Task: estimate the r2SCAN+rVV10//rev-vdW-DF2 result for Al(CH3)3 adsorbed on Rh(111) precovered with 1.3 acac per nm² (1.57 nm² cell, acac: acetylacetonate) (remark: the same calculation in rev-vdW-DF2 missed its lab check on clean surfaces; the slab's lower magnetic state isn't used).
Answer: adsorption energy (negative values indicate binding) -2.58 eV

Q: What does r2SCAN ΔSCF give for an O atom (neighbours Ga at 1.76 Å (which has 4 O), Ga at 1.90 Å (4 O), Ga at 2.05 Å (6 O); 3.6 Å from the defect) at an O vacancy with one H 2.3 Å away (charge -1; as H on metal; the missing O was bonded to 3 Ga; the metals nearest to the vacant site are Ga at 1.0 Å, Ga at 1.7 Å, Ga at 3.0 Å, Ga at 3.5 Å and Ga at 3.6 Å) in amorphous Ga2O3 (remark: not checked against measurements; a learned potential made the glass; metals trap two of the electrons; includes a lasting rearrangement of the glass; without the cell's charged background, about 0.2 eV higher per unit of positive charge)?
A: The O 1s core-level binding energy shift relative to the O average in the defect-free film is -0.71 eV.

Q: What does PBEsol give for Mn substituting for Al at the coincidence interface of Al-terminated θ-CuAl2(001) with TiN(001) (one solute atom per 0.72 nm², with TiN strained 0.3% and 0.3% to fit a 1:4 surface-cell match at 0° rotation) (remark: the same calculation in r2SCAN missed its lab check; an idealized interface, with no sites tried inside the TiN)?
A: The Rice-Wang change in work of separation per solute atom, solute on the TiN fracture surface (negative if embrittling) is 3.21 eV.

Task: estimate the transition-state theory on HSE06-D3(BJ) on r2SCAN+rVV10 geometries result for one Se atom on free-standing monolayer H-phase MoS2 with a single S → O substitution in the upper S layer (remark: not checked against measurements; bonds of the sheet break open; new bonds form within the sheet; the atom probably desorbs more easily than it passes; rough, by a factor of ten or more; no tunnelling).
Answer: log10 of the rate of crossing the barrier through the sheet in s⁻¹, from where it lands from above, 25 °C -97.3 and log10 of the rate of crossing the barrier through the sheet in s⁻¹, from where it lands from above, 400 °C -36.5

Q: What does r2SCAN on r2SCAN+rVV10 geometries give for one triplet O2 molecule in amorphous Ta2O5 (at one cell's lowest site, centred 3.24 Å from the nearest atom of the undisturbed glass, closest contact O to O 2.95 Å) (remark: not checked against measurements; a learned potential made the glass; the search can miss sites where the gas takes an electron or reacts)?
A: The solution energy E_sol (gas-phase reference, negative = bound) is -0.09 eV.

Q: What does rev-vdW-DF2 give for Si-terminated PtSi(011) with subsurface interstitial O (b < a < c setting, least strongly bound O of an adlayer of 5.1 nm⁻² (4/cell), others kept on the surface, lowest-energy site at 2.37 to 4.73 Å depth) (remark: the layer reconstructs the surface, and other reconstructions may be lower; a host atom moved far off its site)?
A: The height h of O above the top atoms of the bare surface is -4.57 Å, the O–Si nearest-neighbour distance is 1.77 Å, the r(O···O) to the closest other O in the layer is 6.37 Å and the net charge on oxygen (Bader partitioning) is -1.61 e.

Q: What does optB88-vdW//rev-vdW-DF2 give for the dissociation of adsorbed PH3 into adsorbed PH2 and H on Mo/Si-terminated tetragonal MoSi2(110) (remark: the same calculation in rev-vdW-DF2 missed its lab check)?
A: The reaction barrier measured from the adsorbed reactant is 0.84 eV and the apparent activation energy relative to the gas-phase reactant is -0.68 eV.

Q: What does r2SCAN+rVV10 give for the reaction Hf(C2H5)3* + F* + Zn(C2H5)2(g) → Hf(C2H5)4* + ZnF(C2H5)(g) at a top Hf atom (originally bonded to 6 F) on amorphous form of HfF4 (surface unit cell of 1.39 nm²) (remark: not checked against measurements; one site of one small amorphous model)?
A: The reaction energy of the ligand's uptake is 2.62 eV.

Q: What does r2SCAN with a full core hole give for an O atom (neighbours Ga at 1.85 Å (which has 4 O), Zn at 1.96 Å (4 O), In at 2.21 Å (6 O)) in a-InGaZnO (In:Ga:Zn = 1:2:1) (defect-free, melt-quenched sample 7, broadened by 1 eV, energy scale aligned to the experimental peak of ZnO) (remark: not checked against measurements; a learned potential made the glass)?
A: The O K-edge XAS peak cross-section (1st of 2 peaks) is 1.28 Mb and the O K-edge XAS peak cross-section (peak 2 of 2) is 0.92 Mb.

Q: What does r2SCAN ΔSCF give for a Zn atom (neighbours O at 1.97, 2.02, 2.03 and 2.10 Å; nearest metal Ga at 2.86 Å; 3.79 Å from the defect) at an O vacancy (charge +2; the missing O was bonded to 1 Ga and 3 Zn; nearest metals Ga at 2.1 Å, Zn at 2.4 Å, Zn at 2.4 Å, Zn at 2.6 Å and Zn at 3.3 Å) in amorphous Ga-Zn oxide (Ga:Zn = 1:2) (remark: not checked against measurements; a learned potential made the glass; includes a lasting rearrangement of the glass; without the cell's charged background, about 0.2 eV higher per unit of positive charge)?
A: The Zn 2p core-level binding energy shift relative to the Zn average in the defect-free film is 0.31 eV.

Task: estimate the PBEsol result for nickel (Fm-3m, No. 225) ([211] tensile deformation with full transverse and shear relaxation).
Answer: transverse strain perpendicular to the loading direction and to [01-1] at 1% tensile strain -0.2 %, transverse strain perpendicular to the loading direction and to [01-1] at 2.5% tensile strain -0.5 %, transverse strain perpendicular to the loading direction and to [01-1] at 5% tensile strain -1.2 % and transverse strain perpendicular to the loading direction and to [01-1] at 7.5% tensile strain -1.9 %

Task: estimate the PBEsol on rescaled r2SCAN geometries result for interstitial C paired with interstitial H in cobalt metal (Fm-3m, No. 225) (108-site cell, pair separation 4.31 Å, no common host neighbours, C with 6 and H with 6 Co neighbours) (remark: not checked against measurements).
Answer: E_bind (> 0 attractive, < 0 repulsive) -0.010 eV

Q: What does r2SCAN give for an In atom (bonded to 6 O; 3.61 Å from the defect) at interstitial H (charge -1; as H on metal; nearest metals Ga at 1.7 Å, Zn at 1.9 Å, Zn at 2.6 Å, Ga at 3.1 Å and Ga at 3.3 Å) in amorphous In-Ga-Zn oxide (In:Ga:Zn = 1:4:1) (remark: not checked against measurements; a learned potential made the glass; usually not the lowest form at this charge; without the cell's charged background, about 0.2 eV higher per unit of positive charge; with the core hole its sign may differ)?
A: The initial-state ΔBE(In 1s) vs. the In mean in the defect-free film is 0.45 eV and the initial-state In 1s core-level shift (CLS) from the same atom's binding energy in the pristine structure is 0.02 eV.

Task: estimate the r2SCAN-D4/SMD//B3LYP-D4 result for the aqueous cleavage of the Si-N bond of Si(NH2)2(OH)-NHSiH3 (a cluster model of silicon nitride) by H3PO4 (6 further explicit waters, etchant at 1 mol/L, an alternative to the lowest path found, associative path) (remark: this method missed its lab check; rough, as a constrained structure stands in for a saddle; ωB97M-V's Si-N barriers are far below those from measured etch rates).
Answer: largest free energy barrier at 25 °C measured from the reactants or any preceding minimum 50.4 kJ/mol

Task: estimate the r2SCAN+rVV10 result for a bilayer of GaSe-type Ga2SSe (S-Ga-Ga-Se from the bottom) on PtSe2 in AbC AbbA stacking (sites lettered from the bottom, anions in capitals, strained to a common lattice) (remark: not checked against measurements).
Answer: VB maximum position w.r.t. the vacuum above the slab (at 0.21 of the Γ→K segment) -5.484 eV, contribution of layer 1 from the bottom to the valence band maximum 72 %, contribution of layer 2 from the bottom to the valence band maximum 28 %, CBM with respect to the top-surface vacuum level (at 0.48 of the distance from Γ to M) -3.996 eV, contribution of layer 1 from the bottom to the conduction band minimum 96 % and contribution of layer 2 from the bottom to the conduction band minimum 4 %

Q: What does r2SCAN + a Boltzmann size-effect model give for MoPt2-type WPt2 (single-crystalline, specularity parameter p = 0, average over crystal orientations) (remark: not checked against measurements; its bulk resistivity comes from a calculation that missed its lab check)?
A: The 295 K resistivity of a square nanowire, 5 nm × 5 nm cross-section is 48.9 μΩ-cm, the 295 K resistivity of a square nanowire, 10 nm × 10 nm cross-section is 35.5 μΩ-cm, the 295 K resistivity of a square nanowire, 20 nm × 20 nm cross-section is 28.7 μΩ-cm and the 295 K resistivity of a square nanowire, 50 nm × 50 nm cross-section is 24.8 μΩ-cm.

Q: What does r2SCAN give for a P–Sn defect pair (P_In–Sn_In) in zinc-blende indium monophosphide (F-43m, No. 216) (most favourable atomic arrangement for each defect charge)?
A: The lowest principal value of the elastic dipole tensor for q = +1, E_F = E_VBM (positive = expansive) is -7.2 eV, the intermediate principal value of the elastic dipole tensor (positive = expansive) for charge state +1, Fermi level at the VBM is -7.1 eV and the largest principal elastic dipole component, q = +1, Fermi level referenced to and set at the VBM (positive sign for lattice dilation) is 2.4 eV.

Task: estimate the r2SCAN result for Ge-site In impurity at the 90-degree Shockley partial dislocation in germanium (Fd-3m, No. 227) (Burgers vector 1/6⟨112⟩, line along ⟨110⟩, glide plane (111), core structure: glide set, with the double-period reconstruction, one defect per 16.1 Å of line).
Answer: shortest interatomic distance from In in the bulk crystal (charge state -1) 2.56 Å and Lowdin charge of In, bulk defect in charge state -1 0.05 e

Q: What does r2SCAN give for Mg on Si's site in 4H-SiC (P63mc) (4H polytype, charge -1, nearly C3v symmetry, local vibrational mode: the 4th highest of 4, mostly of atoms other than the defect's Mg, in a phonon gap) (remark: its lab check passed, but had no case like this)?
A: The mode frequency (harmonic) is 644 1/cm and the harmonic vibrational wavenumber after ²⁴Mg → ²⁶Mg substitution of the defect Mg atom is 643 1/cm.

Q: What does RPBE//r2SCAN+rVV10 give for the reaction Sc* + F* + iPrOH(g) → Sc(OiPr)* + HF(g) at a top Sc atom (originally bonded to 5 F) on fivefold site on the (100) surface of ScF3 (surface unit cell of 1.62 nm²) (remark: not checked against measurements; includes a rearrangement of the surface)?
A: The reaction energy of the ligand's uptake is 0.93 eV.

Task: estimate the r2SCAN ΔSCF result for an O atom (neighbours Ga at 1.81 Å (which has 4 O), Ga at 1.93 Å (5 O), Zn at 1.97 Å (4 O); 2.85 Å from the defect) at an O vacancy (charge +2; the missing O was bonded to 2 Ga and 1 Zn; nearest metals Ga at 1.6 Å, Ga at 2.4 Å, Zn at 2.8 Å, Ga at 3.4 Å and Ga at 3.6 Å) in amorphous Ga-Zn oxide (Ga:Zn = 5:1) (remark: not checked against measurements; a learned potential made the glass; without the cell's charged background, about 0.2 eV higher per unit of positive charge).
Answer: O 1s core-level binding energy shift relative to the O average in the defect-free film -0.04 eV

Task: estimate the HSE06 result for Hf on Si's site near the interface of HfO2 on Si(001) (2.7 Å into the Si from interface 2, the lower (001) face of Si against HfO2, at a site bonded to 4 Si) (remark: one site in one model; shallow levels aren't counted).
Answer: charge state stable for all Fermi levels in the Si band gap 0.00 e

Q: What does r2SCAN + T-matrix and Boltzmann transport give for Li on Ga's site in wurtzite GaN (P63mc) (neutral, 2 unpaired electrons, 1e20 defects/cm³) (remark: this method missed its lab check; leaves out scattering by the defect's spin or reorientation; the change in the bonds probably reaches beyond the atoms calculated; sensitive to a small gap between the defect's levels)?
A: The average phonon-defect relaxation rate 1/τ at 1 THz, force-constant change only is 0.35 ns⁻¹, the average phonon-defect relaxation rate 1/τ at 1.5 THz, force-constant change only is 1.9 ns⁻¹, the average phonon-defect relaxation rate 1/τ at 2 THz, force-constant change only is 8.3 ns⁻¹, the average phonon-defect relaxation rate 1/τ at 3 THz, force-constant change only is 98 ns⁻¹, the average phonon-defect relaxation rate 1/τ at 4 THz, force-constant change only is 98 ns⁻¹ and the average phonon-defect relaxation rate 1/τ at 6 THz, force-constant change only is 73 ns⁻¹.

Q: What does PBEsol on rescaled r2SCAN geometries give for F trapped at a vacancy in Zr (P63/mmc) (vacancies in equilibrium, under 1 bar of F2, if no compound forms) (remark: not checked against measurements; beyond the dilute limit, so only a formal value)?
A: The log₁₀ c_eq (dissolved F atoms per host atom, T = 100 °C) is 25.3, the log₁₀ c_eq (dissolved F atoms per host atom, T = 400 °C) is 12.6 and the log₁₀ c_eq (dissolved F atoms per host atom, T = 800 °C) is 6.7.